First-principles data

When the point defect Cd_In (site 3 of 6) in In6AsSb5 in P1, no. 1 (substitution level 1/18) is calculated with r²SCAN, the lattice parameter a is 4.567 angstrom, the unit-cell parameter b is 9.156 angstrom, the unit cell dimension c is 10.25 angstrom, the average nearest-neighbor distance at the 4-coordinate dopant site is 2.786 angstrom and the per-atom volume change ΔV/V_0 is -0.656 %. In the lab, ZnO2 (Pa-3) shows a = 4.871 Å (cubic, X-ray diffraction). We ran PBEsol on cubic ZnO2 and found that its lattice parameter a is 4.869 angstrom. As measured, TiPt3 (P63/mmc) has a = 5.52, c = 9.029 Å (D0_24, Ni3Ti type). We ran PBEsol on D024 TiPt3 in P63/mmc and found that its lattice parameter a is 5.520 angstrom and its unit cell dimension c is 8.990 angstrom. When the molybdenum tantalum sulfide MoTaS4 in P-6m2, no. 187 is calculated with r²SCAN+rVV10, the lattice parameter a is 3.253 angstrom and the unit cell dimension c is 12.34 angstrom. We ran r²SCAN on K substituting for Sr in SrMgH4 in Cmc21 (12.5% K) and found that its lattice parameter a is 3.978 angstrom, its unit-cell parameter b is 13.44 angstrom, its unit cell dimension c is 5.566 angstrom, its average nearest-neighbor distance at the 10-coordinate dopant site is 2.763 angstrom and its per-atom volume change ΔV/V_0 is 0.036 %. We ran r²SCAN on Zr substituting for Nb in Heusler NbCo2Al in Fm-3m (1 in 8) and found that its lattice parameter a is 5.949 angstrom, its average nearest-neighbor distance at the 8-coordinate dopant site is 2.627 angstrom and its per-atom volume change ΔV/V_0 is 0.733 %. When the point defect W_In in zinc-blende InSb in F-43m, no. 216 (substitution level 1/16) is calculated with r²SCAN, the lattice parameter a is 6.541 angstrom, the average nearest-neighbor distance at the 4-coordinate dopant site is 2.650 angstrom and the per-atom volume change ΔV/V_0 is -0.714 %. When Mn substituting for In (3-fold site) in In3Se4 in R-3m (1 in 12) is calculated with r²SCAN+D3(BJ), the lattice parameter a is 3.985 angstrom, the unit cell dimension c is 38.08 angstrom, the average nearest-neighbor distance at the 3-coordinate dopant site is 2.561 angstrom and the per-atom volume change ΔV/V_0 is -1.025 %. When TaVO5 in P4/nmm is calculated with r²SCAN, the lattice parameter a is 6.810 angstrom and the unit cell dimension c is 3.988 angstrom. When the point defect Pd_Ti (6-fold site) in ε-TiO (substitution level 1/18) is calculated with r²SCAN, the lattice parameter a is 5.006 angstrom, the unit cell dimension c is 2.898 angstrom, the average nearest-neighbor distance at the 6-coordinate dopant site is 2.304 angstrom and the per-atom volume change ΔV/V_0 is 2.202 %. Measurements on Cu2CdSnSe4 (I-42m) find a = 5.832 Å (tetragonal). When stannite Cu2CdSnSe4 in I-42m, no. 121 is calculated with r²SCAN, the lattice parameter a is 5.859 angstrom and the unit cell dimension c is 11.46 angstrom. We ran r²SCAN on Cs substituting for K in K2NaAlP2 in Ibam (1 in 8) and found that its lattice parameter a is 6.636 angstrom, its unit-cell parameter b is 14.81 angstrom, its unit cell dimension c is 6.295 angstrom, its average nearest-neighbor distance at the 14-coordinate dopant site is 3.683 angstrom and its per-atom volume change ΔV/V_0 is 2.387 %.